DFT results

r2SCAN predicts that AlGaCu4TiSc (space group P4/mmm) has a reflectance (λ = 450 nm) of 41 %, a reflectance (λ = 550 nm) of 38 %, a reflectance (λ = 633 nm) of 46 % and a reflectance (λ = 650 nm) of 47 %.